Computed values

OsCl₄ (Cmmm, #65), vanadium incorporated on the osmium sublattice, sublattice concentration 1/6 by DFT (LDA) => computed electronic gap between occupied and empty levels 0.081 eV
MnTiO₃ (Pnma, #62), (100) surface, 10.6 Å thick film by SOGGA (remark: not the ground state) => magnetic moment per atom 1.0 μ_B/atom
Y₅ScN₆ (C2/m, #12), lanthanum incorporated on the yttrium sublattice (site 3 of 3), sublattice concentration 1/15 by hybrid DFT (HSE06) (remark: doubtful: it includes the strain energy of another functional's geometry) => substitutional energy 1.6 eV
Ga₈P₆AsSb (Amm2, #38) by GFN1-xTB (tight binding) => compression modulus 66 GPa
In₄Se₃S (Pmm2, #25), neutral interstitial lithium atom, 32-atom cell, chemical potentials of the pure elements by DFT (LDA) (remark: doubtful: it includes the strain energy of another functional's geometry) => E_f -0.9 eV
Be₄B (P4/nmm, #129), (100) surface, 8.3 Å thick film by DFT (r2SCAN) => surface energy 2.1 J m⁻²
MnPdTe (R3m, #160) by DFT-PBEsol => cell parameter a 4.389 Å, unit-cell parameter c 10.81 Å
VW (Fd-3m, #227), neutral vanadium-on-tungsten antisite, 32-atom supercell by DFT-PBEsol => near-Fermi-level density of states (DOS, window half-width ≈ 0.4 eV) 1.009 states/eV per atom
ZnInSn (F-43m), (110) surface, 18.6 Å film by r²SCAN+rVV10 => computed bandgap energy 0.0 eV
IrCu (P4/nmm, #129), (001) surface, 14.0 Å thick film by DFT (r2SCAN) => average nearest-neighbor distance 2.560 Å, slab thickness d between the centres of the outermost atoms 12.14 Å, minimum nearest-neighbour distance 2.508 Å
half-Heusler TaIrGe by DFT-PBEsol (remark: without LO-TO splitting) => top zone-centre optical mode 209 1/cm
Nb₈Mn₅Fe₃ (Pm-3m, #221) by mBEEF => near-Fermi-level density of states (DOS, window half-width ≈ 0.4 eV) 0.576 states/eV per atom, near-EF spin polarization 33.84 %, max. atomic spin moment ms 1.746 Bohr magnetons
BaSrPdAl (R3m, #160), neutral barium-on-strontium antisite, 28-atom supercell by hybrid DFT (HSE06) => near-Fermi-level density of states (DOS, window half-width ≈ 0.4 eV) 0.759 states/eV per atom
WMoGeSi3 (P4/mmm), neutral Si vacancy (next to 4 Ge, 1 Mo, 1 Si and 4 W), 48-atom cell, from the pure elements by DFT (r2SCAN) => E_f 1.9 eV
Ti₃Se₄ (P6₃/m, #176), bromine incorporated on the selenium sublattice (4-fold site), sublattice concentration 1/16 by vdW-DF2 => near-Fermi-level density of states (DOS, window half-width ≈ 0.4 eV) 0.696 states/eV per atom
GaBNP (P3m1, #156), (11-20) surface, 4.8 Å thick film by hybrid DFT (HSE06) => average nearest-neighbor distance 1.684 Å, slab thickness d between the centres of the outermost atoms 3.600 Å, minimum nearest-neighbour distance 1.394 Å